Compound, Symmetry, Case, Method, Remark, Result
fcc Cu(111) / 3 atomic planes of N-terminated rock-salt TiN(111) / hcp Ru(0001) junction, -, "bottom layer first, near-coincidence cell with 13, 9 and 12 surface unit cells, strain no more than 2.5%, twist angles between neighbouring crystals' close-packed directions θ1 = 14°, θ2 = 30°", r2SCAN + Landauer transport, this method missed its lab check on sharp joins of pure metals; an idealized interface, resistance–area product (RA) 5.24 fΩ m²; mean electron reflectance for upward incidence from the lower Cu 85.0 %; mean probability of electron backscattering into the upper Ru for incidence from that side 90.3 %; G/A (Landauer) 0.1673 ×10¹⁵ S/m²
CuAl2, I4/mcm, Mn on Cu's site, r2SCAN, not checked against measurements; it's magnetic in only some functionals, "E_f − E_f,min for Mn sites, Cu-rich limit bounded by zero native defect formation energy 0.77 eV; E_f − E_f,min for Mn sites, Al-rich limit bounded by zero native defect formation energy 0.00 eV; ΔEf relative to the most stable Mn site (midpoint chemical potentials) 0.10 eV"
methylated amorphous SiO₂ with 2.8 Si-CH₃/nm² and 1.4 OH/nm² (model of SiOCH), -, "reaction O-H* + Ru(tmm)(CO)3 → O-Ru(CO)3(tmm·H)* (Ru(tmm)(CO)3 = tricarbonyl(trimethylenemethane)ruthenium) at a full inhibitor layer of pivalic acid (bound by tBuCOOH + OH* → C5H9O2* + H2O; 0.7 per nm²), 1.45 nm² supercell, gas pressure 10 Pa", transition-state theory on HSE06-D3(BJ)//r2SCAN+rVV10, not checked against measurements; one patch of a glass that a learned potential made; the slab may have a lower form; with estimated vibrations, "Arrhenius activation energy of the reaction from the adsorbed state at 250 °C 1.56 eV; log10 of the first-order rate constant for reaction of the adsorbed species, in s⁻¹, at 250 °C -1.9; decadic logarithm of the reverse reaction rate constant, k in s⁻¹, at 250 °C 3.6; log10 of the forward rate per site in s⁻¹ at 250 °C, ignoring the reverse reaction -10.3"
the reaction SiCl4* → SiCl3* + Cl* on Si-terminated C49-TiSi2(021) (axes a < c < b), -, -, rev-vdW-DF2, not checked against measurements, "reaction energy relative to isolated adsorbed species, without coadsorbate interactions -1.21 eV"
"thermal atomic layer deposition of Rh on Rh(111) from Rh(CH₂CHCH₂)(CO)₂ and H₂, with Rh(CH₂CHCH₂)(CO)₂ dosed first", -, "doses: 10 Pa for 2 s then 100 Pa for 10 s, with 5 s purges", a mean-field microkinetic model on RPBE//rev-vdW-DF2 (worse than guessing on published processes), "this model missed its lab check; the model has no sink for the precursor's carbon, so any that stays limits growth; unlimited, CVD-like growth from an endless supply of gas, with solid C favoured", net number of Rh atoms deposited per unit area per cycle at 300 °C 67 atoms/nm²; net number of Rh atoms deposited per unit area per cycle at 400 °C 360 atoms/nm²
Mo + W system (two neutral atoms in free space), -, "lowest-energy electronic solution found, vs. two non-interacting atoms", scalar-relativistic r2SCAN, not checked against measurements, two-body interaction energy at 0.35 Å separation 10393.9 eV; two-body interaction energy at 0.4 Å separation 7122.2 eV; two-body interaction energy at 0.45 Å separation 4980.7 eV; two-body interaction energy at 0.5 Å separation 3503.1 eV; two-body interaction energy at 0.6 Å separation 1851.8 eV; two-body interaction energy at 0.7 Å separation 1054.8 eV
reactant complex of the gas-phase ligand exchange NiCp2 + AlH3 → NiHCp + AlH2Cp, -, triplet state, ωB97X-D3(BJ), -, distance between the Al and C atoms that become bonded in the reaction 2.80 Å; Al-C MBO (bond formed on reaction) 0.21
Si-terminated CoSi₂(111) slab with adsorbed cyclo[CH(SiCl₃)CHCHCHCH], -, -, detailed balance with unit sticking on r2SCAN+rVV10//rev-vdW-DF2, the same calculation in rev-vdW-DF2 missed its lab check on binding energies, "desorption rate constant at 200 °C, log10(k/s⁻¹) 9.3; desorption rate constant at 300 °C, log10(k/s⁻¹) 10.7; desorption rate constant at 400 °C, log10(k/s⁻¹) 11.7"
fluorine-on-oxygen substitutional defect in amorphous indium-gallium-zinc oxide (In:Ga:Zn molar ratio of 2:1:2), -, "O site with Ga–O = 1.82 Å and In–O = 2.17, 2.27, 2.31 Å before defect formation, EF = E_CBM, chemical potentials from ½F₂ and ½O₂", HSE06, a learned potential made the glass; not checked against measurements; one site in one model, defect formation energy E^f[X^q] for q = +1 -0.57 eV
HfOsP, P-62m, r2SCAN structure, r2SCAN + SOC, -, "(ρ₀λ)_a, constant mean free path 35.7 ×10⁻¹⁶ Ω m²; product of bulk resistivity and electron mean free path for current along c, with constant mean free path 9.74 ×10⁻¹⁶ Ω m²; constant-mean-free-path ρλ (harmonic mean over the three principal axes) 18.9 ×10⁻¹⁶ Ω m²"
the aqueous equilibrium [Zr(OH)4(H2O)2] + NO3⁻ + H⁺ ⇌ [Zr(NO3)(OH)3(H2O)2] + H2O, -, "ligand, in any protonation state: nitrate", ωB97M-V/SMD//B3LYP-D4 with 12 explicit outer waters plus a DLPNO-CCSD(T) correction found without them, "not checked against measurements, and ωB97M-V/SMD's mean absolute error on binding constants is 1.8 log units", log Keq at 25 °C 2.0
tetragonal barium titanium oxide, P4mm, "rhodium substituting for titanium, each chemical potential set to the energy per atom of the pure element", HSE06, the perfect host is probably unstable at 0 K; a hybrid suits this metal reservoir poorly; not checked against measurements, defect formation energy of the -1 charge state for EF at the valence band edge 9.00 eV; defect formation energy of the -2 charge state for EF at the valence band edge 11.70 eV; defect formation energy of the -3 charge state for EF at the valence band edge 15.01 eV